crystal, space group, case, theory, result
CaCd2As2, "P-3m1, no. 164", electrons, HSE06 + spin-orbit coupling, Seebeck coefficient α for a doping density of 1e+18/cm³ at 900 K -380 μV K⁻¹; Seebeck coefficient α for a doping density of 1e+19/cm³ at 900 K -212 μV K⁻¹; Seebeck coefficient α for a doping density of 1e+20/cm³ at 900 K -120 μV K⁻¹
Cu6GeMoS8, "P6_3mc, no. 186", at 600 K, DFT (r2SCAN), phonon frequency below which 50% of the heat is carried 36 cm-1; phonon frequency below which 90% of the heat is carried 55 cm-1
Rb2LiVO4, "Cmc2_1, no. 36", -, DFT (r2SCAN), largest electro-optic tensor element rij 2.99 pm/V; largest product of the cubed refractive index and the Pockels coefficient 13.9 pm/V; largest n³r divided by the dielectric constant along the field 1.85 pm/V
Ba2ZnPN, "P2_1/m, no. 11", -, r2SCAN+rVV10, rms atomic displacement of barium per Cartesian direction at 298 K 0.101 Å; rms atomic displacement of zinc per Cartesian direction at 298 K 0.098 Å; rms atomic displacement of phosphorus per Cartesian direction at 298 K 0.102 Å; rms atomic displacement of nitrogen per Cartesian direction at 298 K 0.109 Å